DFT results

* bare Ru(0001), surface Ru atom (bonded to 9 Ru, and to I of the adsorbate; level with the adsorbate-free surface's top heavy atom; one of 8 alike) beside intact adsorbed HfI4, coverage 0.99 per nm²: r2SCAN+rVV10 (remark: partly dissociated, with a bond stretched by over 18%) minimum Ru–Ru bond length 2.58 Å, max. Ru-Ru bond distance 2.73 Å, bond length between surface Ru and adsorbate I 2.74 Å